Simulation summary

- KC2S2 (space group I4/mmm): GGA-PBEsol lowest optical-branch frequency at the BZ center (negative for an imaginary mode) 49.81 1/cm, direction-averaged optical dielectric constant 3.804, mean long-wavelength refractive index 1.950, refractive index difference ne − no -0.500
- YAgSSe (space group R-3m): rMS-RPBEl orientationally averaged effective hole mass (harmonic average) 1.159 m₀, E − E(P21) 32.01 meV atom⁻¹
- ordered Hf0.5Zr0.5SnSe4 (space group I-4m2, tetragonal): r²SCAN ΔHf -0.77 eV atom⁻¹
- ordered NaGaS1.5Se0.5 (space group P3m1, trigonal), at a pressure of 3 GPa: HSE06+D3(BJ) (remark: without LO-TO splitting) maximum zone-center phonon frequency (no LO-TO splitting) 377 1/cm
- Mg2AuCu3 intermetallic (space group R-3m, rhombohedral): r²SCAN atomic volume 15.2 A^3/atom
- α-AuO2F6, at a pressure of 3 GPa: CHGNet 0.3.0+D3(BJ) (machine-learned potential) (remark: without LO-TO splitting) maximum zone-center phonon frequency (no LO-TO splitting) 1801 1/cm
- chalcopyrite Ga0.5Al0.5N, ε_biax = +2.4% in the (100) plane, all other strains zero: GGA-PBEsol calculated minimum vertical band gap 2.450 eV
- Ti3Cu2Al intermetallic (space group P4/mmm, tetragonal): PET-OMat-S (machine-learned potential) polycrystalline shear modulus in the Voigt-Reuss-Hill approximation 43.23 GPa, Hill Young's modulus EH 115.5 GPa, elastic constant C11 140.1 GPa, elastic constant C12 102.1 GPa, elastic constant C13 103.5 GPa, elastic constant C33 155.3 GPa